CaMnN2 in Fdd2 / r²SCAN / crystal density: 4.08 g/cm^3 / cohesive energy Ec: 4.51 eV per atom / N(EF): 0.151 per eV per atom
hexagonal lanthanum platinum antimonide LaPtSb in No. 186 / r²SCAN+rVV10 / crystal density: 9.71 g/cm^3 / cohesive energy Ec: 5.67 eV per atom / N(EF): 0.075 per eV per atom